Computed values

Within r²SCAN, EuAuCd (Pnma) is found to have an interband contribution to ε2 at 3 eV of 7.5 and an interband contribution to ε2 at 5 eV of 5.4.
Al1 Pd6 Ti1 (P4/mmm) was studied in r²SCAN, where its interband contribution to ε2 at 3 eV equals 17 and its interband contribution to ε2 at 5 eV equals 5.5.
Within r²SCAN, Zr3IrPt2Al3 (P-62m) is found to have an interband contribution to ε2 at 0.5 eV of 57, an interband contribution to ε2 at 0.75 eV of 45, an interband contribution to ε2 at 1 eV of 42, an interband contribution to ε2 at 1.25 eV of 31, an interband contribution to ε2 at 1.5 eV of 22 and an interband contribution to ε2 at 2 eV of 19.
Li2Sm2Ge3 (Cmcm) was studied in r²SCAN, where its interband contribution to ε2 at 0.5 eV equals 37, its interband contribution to ε2 at 0.75 eV equals 26, its interband contribution to ε2 at 1 eV equals 19, its interband contribution to ε2 at 1.25 eV equals 15, its interband contribution to ε2 at 1.5 eV equals 15 and its interband contribution to ε2 at 2 eV equals 19.
CrFe2Zn (Cmm2) was studied in r²SCAN, where its interband contribution to ε2 at 3 eV equals 18 and its interband contribution to ε2 at 5 eV equals 7.5.
Within r²SCAN, TmNi4P2 (P42/mnm) is found to have an interband contribution to ε2 at 3 eV of 9.7 and an interband contribution to ε2 at 5 eV of 7.6.
Ga1 O8 Pt3 (R-3m) was studied in r²SCAN+rVV10, where its interband contribution to ε2 at 0.5 eV equals 8.1, its interband contribution to ε2 at 0.75 eV equals 3.6, its interband contribution to ε2 at 1 eV equals 2.3, its interband contribution to ε2 at 1.25 eV equals 2.1, its interband contribution to ε2 at 1.5 eV equals 1.8 and its interband contribution to ε2 at 2 eV equals 0.74.
Within r²SCAN, Au1 Rh1 Sb4 (P21/c) is found to have an interband contribution to ε2 at 0.5 eV of 28, an interband contribution to ε2 at 0.75 eV of 26, an interband contribution to ε2 at 1 eV of 24, an interband contribution to ε2 at 1.25 eV of 35, an interband contribution to ε2 at 1.5 eV of 38 and an interband contribution to ε2 at 2 eV of 38.
Within r²SCAN, Ga2 In1 Pd2 Sc1 (P-3m1) is found to have an interband contribution to ε2 at 3 eV of 11 and an interband contribution to ε2 at 5 eV of 7.3.
Sn2 Sr1 Zn1 (P21/m) was studied in r²SCAN, where its interband contribution to ε2 at 0.5 eV equals 27, its interband contribution to ε2 at 0.75 eV equals 21, its interband contribution to ε2 at 1 eV equals 16, its interband contribution to ε2 at 1.25 eV equals 16, its interband contribution to ε2 at 1.5 eV equals 13 and its interband contribution to ε2 at 2 eV equals 17.
Within r²SCAN, Pd8Cu2Au3 (P2/m) is found to have an interband contribution to ε2 at 0.5 eV of 99, an interband contribution to ε2 at 0.75 eV of 64, an interband contribution to ε2 at 1 eV of 44, an interband contribution to ε2 at 1.25 eV of 33, an interband contribution to ε2 at 1.5 eV of 26 and an interband contribution to ε2 at 2 eV of 19.
Bi1 Fr1 Zn1 (P-6m2) was studied in r²SCAN+rVV10, where its interband contribution to ε2 at 0.5 eV equals 9.8, its interband contribution to ε2 at 0.75 eV equals 6.4, its interband contribution to ε2 at 1 eV equals 4.8, its interband contribution to ε2 at 1.25 eV equals 4.1, its interband contribution to ε2 at 1.5 eV equals 3.9 and its interband contribution to ε2 at 2 eV equals 11.